Calculations on diffusion of Li along the Σ11 (113)[11̄0] symmetric tilt GB in fcc Rh with r2SCAN (remark: this method missed its lab check) yield a ΔE for moving the solute from its most stable bulk Rh site to the segregation site (negative = downhill) of -0.13 eV.